Simulation summary

1. Fe5Co4Pt (P4/mmm): EAM (force field) (remark: doubtful: it relaxed to a cell whose proportions differ from the given one's by over 8%) atomic volume 11.5 Å3/atom
2. rock-salt CsBr (Fm-3m), -1.5% biaxial strain in the (001) plane: PBEsol+D3(BJ) total energy per atom referenced to zero strain 3.019 meV/atom, ⟨σ∥⟩ (tension positive) -0.798 GPa
3. WC2SiO8 (P3): GGA-PBEsol density of states within about 0.4 eV of the Fermi energy 0.338 states/eV per atom
4. Ge2 Pd6 Si1 (P-6): GGA-PBE atomic volume 15.2 Å3/atom